Computed values

## Sr2Ge3O8 (No. 12)
HSE06 results
net magnetic moment μ: 0.00 μB/atom

## barium strontium oxide (BaSr2O) (No. 227)
r2SCAN results
volume: 43.4 Å^3/atom

## copper cadmium aluminum telluride (CuCdAlTe3) (No. 20)
HSE06 results
volume: 30.1 Å^3/atom

## MgB4 (Pnma)
r²SCAN+rVV10 results
theoretical density: 2.54 g/cm^3
energy above the convex hull of competing phases: -1 meV/atom
cohesive energy: 5.56 eV/atom
experimental value: density 2.495 g/cm³ (pycnometry)

## FeB-type manganese monoboride, gap: HSE06, wavelength: 193, period: 100, width: 30, height: 150
r²SCAN, with independent particles results
index of refraction of the film at 193 nm: 1.92
imaginary refractive index k of the film at 193 nm: 2.00

## zinc-blende GaP (F-43m)
HSE06, with r²SCAN's spin-orbit correction results
calculated photodiode E_g: 2.22 eV

## Sb4Te3S3 (11-20) surface (No. 160)
r²SCAN+D4 results
γ_surf: 0.41 J/m2

## Mg3K2Ge5O14 (No. 2), non-spin-polarized
r²SCAN+U results
bulk modulus B: 86 GPa

## TmTl7 (Fm-3m)
r2SCAN results
ω_p,mid/ω_p,max (principal values): 1
solar-weighted absorptance of a planar surface: 19 %
visible light transmittance of a film 10 nm thick: 23 %
localized surface plasmon resonance quality factor −ε_1/ε_2 at 633 nm: 1.47
R at 633 nm: 81 %
reflectance difference between polarizations at 633 nm: 0 points

## calcium indium nitride (Ca2InN) (No. 63)
r2SCAN results
minimum over directions of the phonon-limited resistivity ρ at room temperature (r2SCAN, with SOC correction if any): 66.51 μΩ-cm

## lanthanum yttrium oxide (LaYO3) (No. 73), (0 1 1) surface plane
r2SCAN results
γ_surf: 1.07 J/m2

## magnesium cadmium selenide (MgCd2Se3) (No. 44)
DD-r²SCANH with spin-orbit coupling results
offset of the lowest direct gap above the band gap computed with DD-r²SCANH: 0.00 eV

## yttrium copper antimonide (YCu2Sb2) (No. 129), (1 1 3) surface plane
r²SCAN+rVV10 results
γ_surf: 0.54 J/m2

## mercury cadmium telluride (HgCd2Te3) (No. 9)
strained cells' levels (r²SCAN, without spin-orbit coupling) results
valence-band deformation potential: 2.4 eV

## calcium metagermanate wollastonite
r²SCAN with independent particles and HSE06's gap, where absorption reaches 1 per μm results
remark: by direct transitions alone, 0.24 eV above the indirect gap
absorption onset (α = 1 μm⁻¹): 5.68 eV

## magnesium cadmium telluride (Mg4CdTe5) (No. 82)
an independent-particle absorption spectrum (r²SCAN, shifted to G0W0's gap) results
calculated energy of the absorption threshold above the fundamental gap: 0.02 eV
refractive-index anisotropy at 589 nm: 0.000
refractive index at 589 nm: 2.35